formula; symmetry; case; method; remark; result
CoPdNi3; R3m; (11-20) surface, 5.1 Å film; LDA; -; "mean density of states in a window of roughly ±0.2 eV centred on EF 1.651 states/eV per atom; spin polarization P close to the Fermi level -81.43 %; largest on-site spin moment 1.915 Bohr magnetons"
MgPd4Sn2Y; R-3m; -; SG4; -; mean density of states in a window of roughly ±0.2 eV centred on EF 0.418 states/eV per atom
ZrCd; P4/nmm; (100) surface, 9.2 Å film; PBEsol; -; mean density of states in a window of roughly ±0.2 eV centred on EF 1.012 states/eV per atom
AgIn3Pt2Y3(10-10) surface; P-62m; 6.7 Å film; TM; -; mean density of states in a window of roughly ±0.2 eV centred on EF 0.880 states/eV per atom
Ni3Pt2Sn4; P3m1; -; PBEsol; -; mean density of states in a window of roughly ±0.2 eV centred on EF 0.447 states/eV per atom
Cs2Po5; C2/m; -; vdW-DF-C09; -; mean density of states in a window of roughly ±0.2 eV centred on EF 0.125 states/eV per atom
Ga5La4Y; P4/mmm; -; r2SCAN-L; -; mean density of states in a window of roughly ±0.2 eV centred on EF 0.534 states/eV per atom
Ag3Au2(010) surface; Fdd2; 10.5 Å film; HSE06; doubtful: a label or description may not fit the structure that was computed; mean density of states in a window of roughly ±0.2 eV centred on EF 0.241 states/eV per atom
Co3Ni2Si5(110) surface; P4/mmm; 7.9 Å film; LDA; -; mean density of states in a window of roughly ±0.2 eV centred on EF 0.588 states/eV per atom
PdAu2Al6; Immm; (001) surface, 6.3 Å film; r2SCAN; doubtful; mean density of states in a window of roughly ±0.2 eV centred on EF 0.407 states/eV per atom
Pt3Te2(0001) surface; R32; 10.6 Å film; r2SCAN+SOC; -; mean density of states in a window of roughly ±0.2 eV centred on EF 0.505 states/eV per atom
Fe3As; Pm-3m; (111) surface, 6.2 Å film; LDA; -; "mean density of states in a window of roughly ±0.2 eV centred on EF 1.046 states/eV per atom; spin polarization P close to the Fermi level -27.03 %; largest on-site spin moment 2.025 Bohr magnetons; spin-orbit-induced magnetic anisotropy energy (positive for an easy axis) 0.079 meV/atom; E_MCA/A of the film (> 0 for easy axis) 0.714 mJ/m²; orbital moment of the most magnetic element 0.049 Bohr magnetons"
In4IrRh2; -; (10-11) thin film, about 8 Å thick (on the ordered crystal's own axes), with Pb for the outermost In; HSE06; -; mean density of states in a window of roughly ±0.2 eV centred on EF 0.421 states/eV per atom
BaRh2In; R-3m; (11-20) surface, 9.2 Å film; HSE06; -; mean density of states in a window of roughly ±0.2 eV centred on EF 0.387 states/eV per atom
C2InPTi4(11-20) surface; P-6m2; 7.8 Å film; r2SCAN; -; mean density of states in a window of roughly ±0.2 eV centred on EF 0.519 states/eV per atom
Al6Ta(101) surface; I4/mmm; 8.4 Å film; PBEsol; -; mean density of states in a window of roughly ±0.2 eV centred on EF 0.586 states/eV per atom